Calculated properties

[HSE06 ΔSCF] HfO2/SiO2 on Si0.75Ge0.25(001) strained to Si, added Sb atom (bonded to 1 O at 2.02 Å, 1 Si at 2.56 Å and 1 Ge at 2.58 Å; 0.3 Å into the Si0.75Ge0.25 from the Si0.75Ge0.25/SiO2 interface at the channel's upper face) at a Si dangling bond (backed by one Ge, one O and one Si) with Sb in place of the Si (charge 0; 0.3 Å into the Si0.75Ge0.25 from the Si0.75Ge0.25/SiO2 interface at the channel's upper face) in a stack (remark: atoms' shifts narrowly missed their lab check; one small model of the interface; the alloy is an ordered stand-in): Sb 3d binding-energy shift from gaseous SbH3, with the solid referenced to the VBM of Si0.75Ge0.25 and the gas to the vacuum level = -7.14 eV